Computed values

compound, symmetry, functional, volume [Å³/atom]
cubic Ti6SnSb, Pm-3, r2SCAN, 18.1